First-principles data

r2SCAN+rVV10 with HSE06 band edges predicts that a film of AgInS₂(110) (I-42d) on PbTe(110) (Fm-3m) has a valence-band offset (film minus the substrate) of -0.485 eV and a conduction-band offset (film minus the substrate) of 0.583 eV. r2SCAN+rVV10 predicts that As₂Te₃(100) (C2/m) on CdS(10-10) (P6₃mc) has an ideal work of separation (W_sep) of 0.249 J/m², a d_min (film–substrate) of 3.50 Å and a dipole-induced potential shift at the interface of -0.295 eV.